[PBEsol ΔSCF on r2SCAN+rVV10 geometries] fluorinated α-Al2O3(0001) (15.3 bridging F/nm²), surface Al atom (bonded to 3 O and 2 F; 1.2 Å below the adsorbate-free surface's top heavy atom) beside reacted SiH2 (turned into FH2Si (with F from the slab, on Al)), coverage = 0.73/nm2 (remark: its lab check passed, but had no case like this; its calibration, in a metal, may not carry over; other products may be lower): Al 2p3/2 XPS peak position on a binding-energy scale zeroed at the adsorbate-free surface's vacuum level and calibrated with one measured line = 81.32 eV